Computed values

[DD-PBE0 on HSE06 geometries] bixbyite indium oxide (Ia-3), missing In atom complexed with Sn replacing In (v_{In}–Sn_{In}), charge -1, spin 1/2, on the In site with 6 O at a mean 2.18 Å and the In site with 6 O at a mean 2.19 Å, about C1 symmetry (remark: this charge is never the stable one): summed spin population Σρ(In) = -0.02 electrons, summed spin population Σρ(O) = 1.02 electrons, summed spin population Σρ(Sn) = 0.00 electrons